We ran rev-vdW-DF2 on the N$_2$ adsorbate on ruthenium (0001) with ethylbenzene preadsorbed at an areal density of 1.3 nm⁻² (1.59 nm² cell, PhEt: ethylbenzene) and found that its smallest bond length between N of the adsorbate and Ru of the surface is 1.95 Å and its intra-adsorbate N–N bond length is 1.13 Å.